Within r2SCAN, a dilute Mo solute in Nb4GaC2 [Cmcm] is found to have a solution energy of Mo on the Nb site of 0.26 eV, a heat of solution of molybdenum on the niobium sublattice at the solubility limit of 0.35 eV and a Mo_Nb defect relaxation volume ΔV_rel of -2.4 Å3.